First-principles data

[HSE] orthorhombic Nb3MoRu2 (space group Cmmm, #65), ε_biax = -1.5% in the (001) plane: volume = 15 Å³/atom
[GGA-PBEsol] trigonal Cu3O (space group P-31m, #162), under an applied pressure of 12 GPa: volume = 10 Å³/atom
[mBEEF] BaSrZnSeO6 (space group F-43m): volume = 12 Å³/atom
[r²SCAN] rhombohedral KB2TaO6 (space group R-3, #148): volume = 13 Å³/atom
[r²SCAN] orthorhombic MgMn2Au2Sn (space group Imm2, #44) (remark: not the ground state): volume = 19 Å³/atom
[SevenNet-0 (machine-learned potential)] rhombohedral Al5P3NSb (space group R3m, #160): volume = 20 Å³/atom
[SevenNet-l3i5 (machine-learned potential)] monoclinic In3AlGa3SbAs6 (space group Cm, #8): volume = 27 Å³/atom
[r2SCAN+rVV10] trigonal Fe2Co3Ge (space group P-3m1, #164), uniaxial [0001] strain of -2%: volume = 11 Å³/atom